GGA-PBEsol predicts that a (11-20)-oriented Cs1 F6 Rb1 Ti1 surface [P3m1] (9.1 Å slab) has a specific surface energy of 0.27 J m⁻².
r²SCAN gives the (010) surface of Cu2SnS3 [Cc] (11.4 Å film) (remark: doubtful: it includes the strain energy of another functional's geometry) a specific surface energy of 0.51 J m⁻².
GGA-PBEsol predicts that a (100)-oriented Na1 Sn2 surface [Fmmm] (11.6 Å slab) has a specific surface energy of 0.32 J m⁻².
MACE-MPA-0 (machine-learned potential) predicts that a (10-10)-oriented NiAs-type nickel(II) sulfide surface (9.0 Å slab) has a specific surface energy of 0.54 J m⁻².
r²SCAN gives a (001)-oriented Al3 Ru2 surface [I4/mmm] (14.3 Å slab) a specific surface energy of 1.39 J m⁻².
DFT-LDA gives a (100)-oriented hafnium oxide surface [P4_2/nmc] (7.0 Å slab) a specific surface energy of 1.44 J m⁻².
revTPSS predicts that a (0001)-oriented alpha-quartz germanium dioxide surface (9.5 Å slab) (remark: doubtful: it includes the strain energy of another functional's geometry) has a specific surface energy of 0.64 J m⁻².
GGA-PBE predicts that the (100) surface of HfTiO4 [C2/m] (10.2 Å film) has a specific surface energy of 0.92 J m⁻².